Within r2SCAN meta-GGA, monoclinic Sc6Te2S (C2/m, no. 12) is found to have an average interband dielectric loss factor ε″ over the 800–2500 nm band of 28.

tetragonal intermetallic Zr2Ni2In (P4_2/mnm, no. 136) was studied in r2SCAN meta-GGA, where its average interband dielectric loss factor ε″ over the 800–2500 nm band equals 36.

Y2Sc2Ge2O (I4/mmm) was studied in r2SCAN meta-GGA, where its average interband dielectric loss factor ε″ over the 800–2500 nm band equals 18.

Within r2SCAN meta-GGA, monoclinic intermetallic MgPt2 (C2/m, no. 12) is found to have an average interband dielectric loss factor ε″ over the 800–2500 nm band of 49.

Within r2SCAN meta-GGA, tetragonal vanadium platinum phosphide (VPt5P) (P4/mmm, no. 123) is found to have an average interband dielectric loss factor ε″ over the 800–2500 nm band of 28.

Within r2SCAN meta-GGA, rhombohedral intermetallic LaRh2Sn (R-3m, no. 166) is found to have an average interband dielectric loss factor ε″ over the 800–2500 nm band of 28.

Within r2SCAN meta-GGA, hexagonal intermetallic YAu2In (P6_3/mmc, no. 194) is found to have an average interband dielectric loss factor ε″ over the 800–2500 nm band of 35.

Zr2Pt2Zn (P4/mbm) was studied in r2SCAN meta-GGA, where its average interband dielectric loss factor ε″ over the 800–2500 nm band equals 44.

Within r2SCAN meta-GGA, La6CoIr2Au (R3) is found to have an average interband dielectric loss factor ε″ over the 800–2500 nm band of 36.

tetragonal lanthanum gold aluminum silicide (LaAu2Al4Si) (P4/nmm, no. 129) was studied in r2SCAN meta-GGA, where its average interband dielectric loss factor ε″ over the 800–2500 nm band equals 30.

Within r2SCAN meta-GGA, tetragonal intermetallic Rh5Pt3 (P4/mmm, no. 123) is found to have an average interband dielectric loss factor ε″ over the 800–2500 nm band of 72.

ZrPt9Al2 (P4/mmm) was studied in r2SCAN meta-GGA, where its average interband dielectric loss factor ε″ over the 800–2500 nm band equals 28.